Cd<sub>2</sub>Pr, (10-10) slab, ≈9-Å-thick layer; MGGAC; net magnetic moment: 1.01 μB per atom
La2Ni2Ag in P4/mbm, (101) surface, 11.8 Å film; PBEsol; work function: 2.85 eV
BaF<sub>6</sub>PbSr in Imm2; TASK; mean electron effective mass: 1.07 electron masses
Mo<sub>2</sub>NbSe<sub>4</sub>Te<sub>2</sub>, Cr<sub>Mo</sub> (next to 6 Se) in a sheet, sublattice concentration 1/6; N12 (remark: doubtful: it includes the strain energy of another functional's geometry); substitution energy: 0.77 eV